{"formula": "Al(CH3CH(CH2)CH3)2F adsorbed on Al/Rh-terminated RhAl(110)", "xc": "rev-vdW-DF2", "d_min(Al–Rh), adsorbate Al to surface Rh [Å]": 2.57, "minimum Al-Al bond length between adsorbate and surface [Å]": 2.95, "d_min(F–Al), adsorbate F to surface Al [Å]": 1.86, "longest Al–C bond in the adsorbed species [Å]": 2.01, "length of the longest C-C bond within the adsorbed species [Å]": 1.53, "longest C–H bond in the adsorbed species [Å]": 1.16}